Computed values

| compound | space group | case | functional | classical hole capture barrier from the configuration coordinate diagram (initial charge 0) [eV] |
|---|---|---|---|---|
| Mg2HfO4 | C2/m | Nb on Hf's site | r2SCAN with HSE06 band edges | 1.23 |